DFT results

bare ruthenium(0001), reaction Hf(NMe2)4 → C8H23HfN4* + H* (by C-H scission; Hf(NMe2)4 = tetrakis(dimethylamido)hafnium) at a full inhibitor layer of hexamethyldisilazane (bound by SiMe3(NHSiMe3) → Si2C6H18N* + ½ H2; 1.9 per nm²), less one molecule per cell,, 1.57 nm² supercell, gas pressure 10 Pa by transition-state theory on rev-vdW-DF2//r²SCAN+rVV10 (remark: not checked against measurements; other bonds change too; with estimated vibrations) -> log10 kr (reverse reaction, kr in s⁻¹) at 250 °C 4.9, decadic logarithm of the reaction probability per incident molecule at 250 °C 0.0
gas-phase dissociative ionization e⁻ + CrCp2 → CrCp⁺ + Cp + 2 e⁻ by r²SCAN-D4//ωB97X-D3(BJ) (remark: not checked against measurements) -> minimum energy thermochemically required for the reaction at 0 K 10.31 eV
gaseous ReF6, name: rhenium hexafluoride by ωB97M-V//ωB97X-D3(BJ) -> contribution of rhenium 5d atomic orbitals to the molecular orbital holding the excess electron in the relaxed anion 63 %, contribution of fluorine 2p atomic orbitals to the molecular orbital holding the excess electron in the relaxed anion 33 %, fraction of the relaxed anion's excess-electron orbital outside the occupied free-atom shells 4 %, root-mean-square orbital radius r_rms of the excess electron (relaxed anion) 1.4 Å
bare (001) face of TiSi2 in the C54 structure (Strukturbericht notation), reaction Hf(NMe2)4 → C8H23HfN4* + H* (by C-H scission; Hf(NMe2)4 = tetrakis(dimethylamido)hafnium) at a full inhibitor layer of butanal (bound by butanal → C4H7O* + H*; 3.8 per nm²), slab cell with a surface area of 1.57 nm² by r²SCAN+rVV10 (remark: not checked against measurements; an unconfirmed saddle; the inhibitors move aside, over an unknown barrier; the slab has a lower form) -> transition-state energy relative to the separated reactants 0.08 eV, surface reaction barrier starting from the adsorbed state 1.07 eV, change in transition-state energy on inhibition, inhibited minus uninhibited, most favourable site on each surface 2.54 eV
amorphous oxide with a metal composition of In:Ga:Zn = 4:2:3, In atom (neighbours O at 2.05, 2.06, 2.16, 2.25, 2.37 and 2.51 Å; nearest metal Zn at 3.24 Å; 2.63 Å from the defect) at interstitial H (charge +1; as a hydroxyl; nearest metals Ga at 2.5 Å, In at 2.5 Å, In at 2.6 Å, Ga at 2.7 Å and In at 2.8 Å) by DFT (r2SCAN) (remark: not checked against measurements; a learned potential made the glass; without the cell's charged background, about 0.2 eV higher per unit of positive charge; with the core hole its sign may differ) -> In 1s XPS binding energy shift (initial-state approximation) referenced to the mean of all In sites in the defect-free film 0.35 eV, initial-state ΔBE(In 1s) vs. the same atom without the defect 0.27 eV
cubic diamond (C), point defect Sb_C, q = +1 by PBEsol (partly with r²SCAN force constants) + T-matrix (remark: not checked against measurements; from a small supercell, whose images affect the defect strongly) -> resonance frequency for phonon scattering 6.4 THz
unsupported 8-cation-layer (101) slab cleaved from ferroelectric o-HfO2 (Pca21), biaxially strained by -3%, bare surfaces, polar axis [001], surface polarity assigned as cut by r²SCAN on r²SCAN+rVV10 geometries (remark: not checked against measurements; the film left that phase as it relaxed, and what it became depends on the search) -> surface excess energy per unit area, averaged over both sides and referenced to the equally strained crystal 1.831 J/m2, energy relative to the unstrained bulk monoclinic (P21/c) phase 646.6 meV per cation, vacuum level of the positively polarized surface relative to the negatively polarized surface 0.00 eV
breaking of the Si-N bond by OH⁻(aq) in SiN_x modeled as the cluster Si(OH)3-NH2, associative attack at 1 molar etchant, with 3 more water molecules included explicitly by ωB97M-V/C-PCM//B3LYP-D4 (remark: this method missed its lab check) -> Gibbs free energy change for forming the third intermediate (adduct) from the isolated reactants at 25 °C -4.4 kJ mol⁻¹, ΔG(isolated reactants → Si–N cleavage TS4) at 25 °C -5.4 kJ mol⁻¹, Gibbs free energy of the product complex relative to the separated reactants at 25 °C -53.0 kJ mol⁻¹
amorphous Ga-Zn oxide (Ga:Zn = 5:1), Zn atom (neighbours O at 1.91, 1.94, 1.98 and 2.04 Å; nearest metal Ga at 3.11 Å), defect-free, quenched sample 1 by r²SCAN ΔSCF (remark: not checked against measurements; a learned potential made the glass) -> Zn 2p binding energy relative to the average for zinc in the defect-free film -0.26 eV
gas-phase dissociative electron attachment e⁻ + Me2NNH2 → CH3N(CH2)NH2 + H⁻, parent molecule: 1,1-dimethylhydrazine by ωB97M-V//ωB97X-D3(BJ) (remark: not checked against measurements) -> minimum energy thermochemically required for the reaction at 0 K 3.14 eV
the aqueous equilibrium [Ru(H2O)6]³⁺ + C3H6NO3⁻ ⇌ [Ru(C3H6NO3)(H2O)4]²⁺ + 2 H2O, ligand, in any protonation state: L-serinate by ωB97M-V/SMD//B3LYP-D4 with no outer waters (remark: this method missed its lab check; the method's mean absolute error on like measurements is 8.1 log units) -> common logarithm of the equilibrium binding constant at 25 °C 30.1, standard Gibbs free energy change for the reaction at 25 °C -171.6 kJ mol⁻¹
gas-phase negative ion formation via e⁻ + ZrCl3Br → ZrCl2Br⁻ + Cl by B2GP-PLYP-D3(BJ)//ωB97X-D3(BJ) (remark: not checked against measurements; a ground state's spin is unsure) -> minimum energy thermochemically required for the reaction at 0 K 3.61 eV
Sb-for-Si substitution at the Σ11 (113)[1-10] symmetric tilt grain boundary in cubic fluorite-type NiSi2, one solute per 0.72 nm² of GB, occupying the Si site that is most compressed by DFT (r2SCAN) (remark: not checked against measurements) -> E_seg vs. substitutional solute in bulk NiSi2 (E_seg < 0: segregation favored) -0.42 eV
amorphous indium zinc oxide (In:Zn = 5:1 in atomic ratio) with interstitial oxygen, at a site where it rests at charge 0 as a peroxide ion, with O bonded to In at 2.11 Å, In at 2.27 Å, and O bonded to Zn at 2.15 Å, In at 2.23 Å, In at 2.23 Å, Fermi level at the conduction band minimum, against ½O2 by hybrid DFT (HSE06) (remark: a learned potential made the glass; not checked against measurements, and a related check on crystals missed; one site in one model) -> formation energy in charge state 0 0.45 eV, formation energy in charge state -2 -0.13 eV
anation of aqueous [ZrF2(H2O)6]²⁺ by F⁻ yielding [ZrF3(H2O)5]⁺ + H2O by r²SCAN-D4/SMD//B3LYP-D4 with no outer waters (remark: the same calculation in ωB97M-V/SMD missed its lab check; the method's mean absolute error on like measurements is 8.8 log units) -> common logarithm of the equilibrium binding constant at 25 °C 23.0
gas-phase reaction Zr(OMe)3(OiPr) → Zr(OMe)3 + OiPr by PBE0-D3(BJ) (remark: not checked against measurements) -> bond dissociation enthalpy at 298 K 457.5 kJ mol⁻¹, reaction entropy at a temperature of 298 K and a pressure of 1 bar 185 J/(mol K)
Ni–Lu pair (neutral atoms, isolated), ΔE = E_pair − ΣE_atom, lowest electronic state identified by scalar-relativistic ωB97M-V (remark: not checked against measurements) -> interatomic potential energy U(r) at r = 1.3 Å 26.60 eV, interatomic potential energy U(r) at r = 1.4 Å 15.03 eV, interatomic potential energy U(r) at r = 1.5 Å 8.057 eV, interatomic potential energy U(r) at r = 1.6 Å 3.883 eV, interatomic potential energy U(r) at r = 1.8 Å -0.080 eV, interatomic potential energy U(r) at r = 2 Å -1.401 eV
the gas-phase dissociation SnCl4(OH2) → SnCl3(OH2) + Cl by ωB97M-V//ωB97X-D3(BJ) (remark: not checked against measurements) -> 0 K bond dissociation energy 3.47 eV
Al in No. 225, freestanding [111]-oriented nanowire, 0.59 nm in diameter,, 12 atoms/cell, 300 K, I ∥ wire axis by RPBE on rescaled r²SCAN geometries (remark: not checked against measurements; partly reconstructed from the ideal cut) -> ballistic conductance Gb with EF shifted by -0.2 eV 0.974 G₀, ballistic conductance Gb with EF shifted by -0.1 eV 0.120 G₀, ballistic conductance Gb with EF shifted by +0.1 eV 0.232 G₀, ballistic conductance Gb with EF shifted by +0.2 eV 2.02 G₀
amorphous oxide with a metal composition of In:Ga:Zn = 2:2:1, O atom (bonded to 2 In and 2 Zn; 2.90 Å from the defect) at interstitial H (charge -1; as H on metal; nearest metals In at 1.7 Å, Ga at 2.5 Å, Ga at 2.6 Å, Zn at 3.2 Å and Ga at 3.3 Å) by DFT (r2SCAN) (remark: such values missed their lab check; a learned potential made the glass; usually not the lowest form at this charge; includes a lasting rearrangement of the glass) -> oxygen-17 quadrupolar coupling C_Q 1.12 MHz, asymmetry parameter η of the electric field gradient tensor 0.80
Ia-3 phase of In2O3 in which scandium substitutes for 6.25% of the indium atoms (1.9×10²¹ dopants per cm³), periodic array of neutral dopants, site beside 6 O, at the undoped r2SCAN lattice, site symmetry 2 by DFT (r2SCAN) (remark: not checked against measurements; another form is close in energy, and other methods may prefer it) -> average distance from Sc to its nearest neighbors 2.149 Å, d_min(Sc–NN) 2.096 Å, longest Sc nearest-neighbor bond length 2.205 Å, deviation of the scandium position from the ideal site 0.00 Å, average nearest-neighbor distance of the replaced atom in the undoped crystal 2.189 Å, mean linear eigenstrain of the cell -0.161 %
lone Fe atom on free-standing trigonal-prismatic (1H) monolayer MoS2 with two O replacing the stacked S pair of one column by RPBE on r²SCAN+rVV10 geometries (remark: not checked against measurements) -> energy barrier for passing through the monolayer from the landing site 3.16 eV
amorphous SiO2 with 4.1 OH per nm², F atom (bonded to Si) of intact adsorbed SiF2, coverage 0.69 per nm² by r²SCAN ΔSCF on r²SCAN+rVV10 geometries (remark: not checked against measurements; one small patch, and a learned potential made the glass; the surface is metastable, as it has a lower form; at best metastable, as a reacted form is lower) -> ΔEB(F 1s) relative to Si-bonded F in SiF2 gas -1.97 eV, initial-state contribution to the F 1s core-level shift relative to F bonded to Si in gas-phase SiF2 -1.05 eV, final-state contribution to the F 1s core-level shift relative to F bonded to Si in gas-phase SiF2 -0.92 eV
the gas-phase reaction Co(EtCp)2 → Co(EtCp)(CH3) + cyclo[C(CH2)CHCHCHCH] by ωB97M(2)//PBE0-D3(BJ) (remark: not checked against measurements; far from the other functionals; a ground state's spin is unsure) -> ΔH_298K of reaction 396.9 kJ mol⁻¹
6-atom Ir cluster on β-Si3N4(10-10) with 4.5 NH2 and 4.5 NH per nm², lowest-energy structure found, unreacted with the surface by HSE06+D3(BJ)//r²SCAN+rVV10 (remark: the same calculation in r2SCAN+rVV10 missed its lab check; may include a change of the surface itself; an atom lies within the surface; rests on an intact structure that is metastable against reacting with the surface) -> energy cost of dividing into two surface-bound clusters with 4 and 2 atoms 3.35 eV
wz-GaN with a cation-site La concentration of 4.17%, σ = 0, monodomain, single SQS configuration, Ga46La2N48 by r²SCAN+rVV10 (remark: not checked against measurements) -> piezoelectric constant e33 0.85 C m⁻², piezoelectric constant e31 -0.46 C m⁻², piezoelectric constant e15 -0.37 C m⁻², e31,eff of a substrate-clamped thin film -0.69 C m⁻²
Si-terminated bare CoSi2(111) surface (outermost trilayer Si-Co-Si), surface Co atom (bonded to 7 Si, and to Si of the adsorbate; 0.5 Å below the adsorbate-free surface's top heavy atom) beside reacted SiH3(NMe2) (split into C2H8NSi (on Co and Si) and H (on Co and Si)), θ = 0.91 nm⁻² by RPBE ΔSCF on r²SCAN+rVV10 geometries (remark: its lab check passed, but had no case like this; its calibration, in a metal, may not carry over; other products may be lower) -> Co 2p3/2 XPS peak position on a Fermi-referenced binding-energy scale calibrated with one measured line 778.80 eV
reaction NiCp(NO)* + O* → Ni(cyclo[CCHCHCHCH])(NO)* + OH* on Ni(111) by harmonic transition-state theory on r²SCAN+rVV10//rev-vdW-DF2 (remark: the same calculation in rev-vdW-DF2 missed its lab check on barriers; a ligand is bound by another atom than usual) -> log10 of the site-normalized backward rate constant in s⁻¹ at unit coverages, 300 °C 0.8
calcium interstitial in amorphous Ta2O5, net charge +2, Fermi energy at midgap, cell average over ground-state sites by DD-PBE0 on r²SCAN geometries (remark: not checked against measurements; a learned potential made the glass) -> insertion energy relative to an isolated Ca atom -7.95 eV
Heusler CuAuZn2 in Fm-3m, r2SCAN structure by DFT (PBEsol) (remark: the lattice has imaginary phonons at 295 K in one or more functionals) -> ballistic conductance per unit area across the (001) plane 0.940 ×10¹⁵ S/m², ballistic conductance per unit area across the (110) plane 0.920 ×10¹⁵ S/m², ballistic conductance per unit area across the (111) plane 0.957 ×10¹⁵ S/m²
gas-phase protolysis MoOCl4 + (CH3)3CNH2 → MoO((CH3)3CNH)Cl3 + HCl by ωB97X-D3(BJ) -> newly formed Mo–N bond distance in product 1 1.86 Å, Mayer bond order (MBO) of the newly formed Mo–N bond in the first product 1.32, Hirshfeld stockholder charge on the first product's molybdenum atom 0.81 e, newly formed H–Cl bond distance in product 2 1.28 Å, Mayer bond order (MBO) of the newly formed H–Cl bond in the second product 0.99
ZnO, point defect Mn_Zn, charge +1, spin 2, about Cs symmetry, nucleus: O with 1 Mn at 1.94 Å and 3 Zn at 2.00 to 2.02 Å, 1.94 Å from the atom with the most spin by hybrid DFT (HSE06) -> Fermi contact hyperfine coupling a_iso of ¹⁷O -9.98 MHz, anisotropic part b of the ¹⁷O hyperfine interaction (A∥ = a_iso + 2b) 1.87 MHz, ¹⁷O nuclear quadrupole coupling e²Qq/h -1.18 MHz, ηQ 0.35, Voronoi atomic spin population ρ 0.075 electrons, local s-channel spin population (PAW-sphere projection) 0.004 electrons